Within PET-OMAD-S (machine-learned potential), C5 Hf2 Nb2 Ti1 in R-3m is found to have a formation enthalpy of -0.85 eV/atom. Within HSE06, a Li_Cd center in Cd1 Hg2 S1 Te2 in Cm (sublattice concentration 1/6) is found to have a computed largest gap near E_F of 0.727 eV and a computed occupied-unoccupied gap of 0.000 eV. Within GW (G₀W₀@PBE), a neutral Se_i center in ordered Cd0.125Zn0.875Se0.125Te0.875 in P1 (calculated in a cell of 32 atoms) is found to have a computed largest gap near E_F of 1.318 eV and a computed occupied-unoccupied gap of 1.318 eV. A Sn_Al center (site 1 of 3) in Al4 Ir1 Pt3 Y2 in P-4m2 (sublattice concentration 1/16) was studied in PET-OMAD-S (machine-learned potential), where its substitution energy equals 0.65 eV.